Simulation summary

Formula & Symmetry & Case & Method & Computed bandgap [eV] & measured \\
\hline
RuCoB & Fmmm & on the lattice of FeCoB & revPBE & 0.00 & - \\
rock-salt PbS & - & (001) biaxial strain, ε = +0.75% & revPBE & 0.59 & unstrained PbS (cubic, Fm-3m): band gap 0.41 eV (298 K) \\
Cd8Se3Te5 & Pm & Pm order with 54% unlike pairs & HSE & 1.23 & - \\
AlN & F-43m & +0.8% biaxial strain in the (110) plane & GW (G0W0@PBE) & 4.63 & unstrained AlN (zincblende, F-43m): band gap 5.34 eV \\